DFT results

Rb3HPo (Pm-3m) by r²SCAN+rVV10 => electron effective mass 0.33 mₑ
MgAsSe3 (R-3) by r²SCAN+rVV10 => electron effective mass 0.63 mₑ
NaBaYWO6 (F-43m) by DFT (r2SCAN) => electron effective mass 0.70 mₑ
C4H6N8O4 (Fdd2) by r²SCAN+rVV10 => electron effective mass 9.40 mₑ
KEuPS4 (Pnma) by r²SCAN+rVV10 => electron effective mass 1.00 mₑ
C9H12N2O7S (P-1) by r²SCAN+rVV10 => electron effective mass 41.00 mₑ
C20H26N4 (P-1) by r²SCAN+rVV10 => electron effective mass 3.40 mₑ
Na2YSbTe4 (P2/m) by r²SCAN+rVV10 => electron effective mass 0.24 mₑ
CoHPO3·H2O (Pca2_1) by r²SCAN+U+rVV10 => electron effective mass 18.00 mₑ
CmBN2 (R-3c) by DFT (r2SCAN) => electron effective mass 1.30 mₑ
Ga2UBr6 (P2_1/c) by r²SCAN+U => electron effective mass 35.00 mₑ
tetratitanium heptaoxide (P1) by r²SCAN+U => electron effective mass 9.30 mₑ
UTa3O10 (Fddd) by r²SCAN+U => electron effective mass 26.00 mₑ
Fr2KZrOF5 (I4mm) by DFT (r2SCAN) => electron effective mass 0.44 mₑ
Rb2SnTe3 (P-1) by r²SCAN+rVV10 => electron effective mass 1.30 mₑ
lithium tetraiodogallate (P2_1/c) by r²SCAN+rVV10 => electron effective mass 1.50 mₑ
bismuth zinc titanate (Cm) by r²SCAN+rVV10 => electron effective mass 0.50 mₑ
K3LaO3 (Imma) by DFT (r2SCAN) => electron effective mass 0.63 mₑ
Ba2P7Cl (P2_1/m) by r²SCAN+rVV10 => electron effective mass 0.62 mₑ
Sr3CaTc2N6 (P-3m1) by DFT (r2SCAN) => electron effective mass 1.40 mₑ
Ca2SnS4 (Pnma) by r²SCAN+rVV10 => electron effective mass 1.10 mₑ
CaMn2O6 (C2/m) by r²SCAN+U => electron effective mass 6.60 mₑ
Cs6SrCl8 (R-3) by r²SCAN+rVV10 => electron effective mass 0.50 mₑ
Mg4N2S (Cmcm) by DFT (r2SCAN) => electron effective mass 0.23 mₑ